[ωB97M-V//ωB97X-D3(BJ)] gas-phase dissociation CF2Cl2⁻ (much stretched) → CF2Cl + Cl⁻ (remark: not checked against measurements): dissociation energy at 0 K = 0.55 eV
[ωB97M-V//ωB97X-D3(BJ)] the gas-phase dissociation LuOF⁻ → LuF + O⁻ (remark: not checked against measurements): dissociation energy at 0 K = 4.96 eV
[ωB97M-V//ωB97X-D3(BJ)] the gas-phase dissociation SbMe2(SMe)⁺ → SbMe2⁺ + SMe (remark: not checked against measurements): dissociation energy at 0 K = 2.09 eV
[ωB97M-V//ωB97X-D3(BJ)] gas-phase dissociation Zr(MeCp)(OMe)⁻ → Zr(MeCp) + OCH3⁻ (remark: not checked against measurements; a ground state's spin is unsure): dissociation energy at 0 K = 4.14 eV
[ωB97M-V//ωB97X-D3(BJ)] the gas-phase dissociation AlCl3(py)⁻ → AlCl2(py)⁻ (as loosely held pieces) + Cl, py: pyridine (remark: not checked against measurements; a ground state's spin is unsure): dissociation energy at 0 K = 5.32 eV
[ωB97M-V//ωB97X-D3(BJ)] the gas-phase dissociation RhBr(CO)⁺ → RhBr + CO⁺ (remark: not checked against measurements): dissociation energy at 0 K = 6.91 eV
[ωB97M-V//ωB97X-D3(BJ)] gas-phase dissociation MoEtCl⁻ (rearranged) → MoEt⁻ + Cl (remark: not checked against measurements): dissociation energy at 0 K = 4.96 eV
[ωB97M-V//ωB97X-D3(BJ)] Rh(PF₃)⁺ formation via neutral loss of CO from Rh(CO)(PF₃)⁺ in the gas phase (remark: not checked against measurements; unsure, as CCSD(T) disagrees): dissociation energy at 0 K = 1.41 eV
[ωB97M-V//ωB97X-D3(BJ)] gas-phase dissociation Co(MeCp)(CO)⁺ → Co(CO)⁺ + MeCp (remark: not checked against measurements; a ground state's spin is unsure): dissociation energy at 0 K = 3.30 eV
[ωB97M-V//ωB97X-D3(BJ)] the gas-phase dissociation C2F3I⁻ → CFI⁻ + CF2, parent molecule: trifluoroiodoethylene (remark: not checked against measurements): dissociation energy at 0 K = 3.08 eV
[ωB97M-V//ωB97X-D3(BJ)] gas-phase reaction Cu(N₂)⁺ → Cu + N₂⁺ (remark: not checked against measurements; unsure, as CCSD(T) disagrees): dissociation energy at 0 K = 9.26 eV
[ωB97M-V//ωB97X-D3(BJ)] gas-phase elimination of an atomic hydrogen anion from AlHCl₂⁻ to leave AlCl₂ (remark: not checked against measurements): dissociation energy at 0 K = 3.68 eV
[ωB97M-V//ωB97X-D3(BJ)] gas-phase elimination of an atomic chlorine anion from ZrCl₂I⁻ to leave ZrClI (remark: not checked against measurements; a ground state's spin is unsure): dissociation energy at 0 K = 3.25 eV
[ωB97M-V//ωB97X-D3(BJ)] loss of neutral NH₂ from Nb(NH₂)₄⁻ to form Nb(NH₂)₃⁻ in the gas phase (remark: not checked against measurements; a ground state's spin is unsure; the ion is at best metastable): dissociation energy at 0 K = 3.50 eV
[ωB97M-V//ωB97X-D3(BJ)] reaction WO₂Cl⁺(g) → WO₂(g) + Cl⁺(g) (remark: not checked against measurements; spin-contaminated): dissociation energy at 0 K = 8.25 eV
[ωB97M-V//ωB97X-D3(BJ)] SiOF₂⁺ formation from gaseous SiF₃O⁺ by neutral loss of F (remark: not checked against measurements): dissociation energy at 0 K = 3.10 eV